First-principles data

LaScAgGa (space group F-43m), neutral antisite scandium on the lanthanum sublattice, 32-atom cell by r²SCAN -> density of states within about 0.4 eV of the Fermi level 0.768 states/eV per atom
Ti3Rh2Cu2Al (space group Pmm2) by PBEsol -> density of states within about 0.4 eV of the Fermi level 0.891 states/eV per atom
CuAu-I-type PtMn, tungsten dopant on a platinum site, 1 in 16 by PBEsol (remark: doubtful: the run may have ended in a false, metastable or unconverged electronic or spin state) -> density of states within about 0.4 eV of the Fermi level 0.710 states/eV per atom, largest spin moment on one atom 3.408 μB
Hf2Mo3Si4 (space group P21/c) by HISS -> density of states within about 0.4 eV of the Fermi level 0.418 states/eV per atom
W3VS6Se2 (space group Imm2), arsenic dopant on a sulfur site (next to 3 W), 1 in 12 by LDA -> density of states within about 0.4 eV of the Fermi level 0.473 states/eV per atom
Hf3Zn3N (space group Fd-3m) by MS-PBEl -> density of states within about 0.4 eV of the Fermi level 0.576 states/eV per atom
Au4Cu (space group I4/mmm), palladium dopant on a gold site (next to 8 Au and 4 Cu), 1 in 20 by HSE06 (remark: doubtful: the k-mesh, or the interpolation on it, may be too coarse) -> density of states within about 0.4 eV of the Fermi level 0.213 states/eV per atom
AlB2-type hafnium diboride, lithium dopant on a hafnium site, 1 in 8 by r²SCAN -> density of states within about 0.4 eV of the Fermi level 0.127 states/eV per atom
MgYCu4 (space group F-43m), neutral yttrium vacancy, 24-atom cell by r²SCAN -> density of states within about 0.4 eV of the Fermi level 0.490 states/eV per atom
BaAg3In4 (space group P4/mmm), neutral Ag vacancy (8-fold site), 32-atom cell by HSE06 -> density of states within about 0.4 eV of the Fermi level 0.399 states/eV per atom
Hf2IrAl3 (space group R-3m), neutral antisite hafnium on the aluminum sublattice, 24-atom cell by SCAN -> density of states within about 0.4 eV of the Fermi level 0.670 states/eV per atom
SrMgIn3 (space group F222) by PBEsol -> density of states within about 0.4 eV of the Fermi level 0.296 states/eV per atom, shear modulus (Hill average) 26.51 GPa, Young's modulus (Hill average) 65.62 GPa, Poisson's ratio (Hill average) 0.237, longitudinal speed of sound in a polycrystal 3.720 km/s, transverse speed of sound in a polycrystal 2.183 km/s